At the r2SCAN+rVV10 level, a Si atom (in a molecule with no bond to the surface; bonded to 3 O and C) of intact adsorbed Si(nPr)(OMe)3 on a-SiO2 (4.1 Si-CH3/nm²) (coverage 0.69 × 10¹⁴ cm⁻²) (remark: one small patch, and a learned potential made the glass) shows a d_min(Si–O) of 1.63 angstrom, a longest Si–O bond length of 1.64 angstrom, an interatomic distance between bonded Si and C atoms of 1.85 angstrom and a perpendicular height above the outermost heavy atom of the adsorbate-free substrate of 1.1 angstrom.